formula	case	theory	mean length of the stretching bonds [Å]	Cartesian force constant between the bond's two atoms (along the bond) [eV/Å²]	hydrogen-bond length from H to O [Å]
low-cristobalite SiO2(101) (single-silanol coverage: 4.9 nm⁻²)	band of the O-H stretch of hydrogen-bonded OH bonded to Si and Ta (one mode per cell) at the reacting site before the step Ta-O-H* + HfCl4 → Ta-O-HfCl3* + HCl (earlier: TaCl5 binds at O-H and loses Cl as HCl, then H2O replaces the grafted group's Cl with OH, releasing HCl (four times)), computational cell 1.6 nm² in area	r2SCAN+rVV10	0.969	45.8	2.04